Compound; Symmetry; Theory; Result
GaIn4AsN4; Cm, monoclinic; DFT-r2SCAN; "mean N–neighbor distance (4 nearest neighbors) 2.148 Å; mean As–neighbor distance (4 nearest neighbors) 2.545 Å"
In3GaN3Sb; Cm, monoclinic; DFT-r2SCAN; mean N–neighbor distance (4 nearest neighbors) 2.194 Å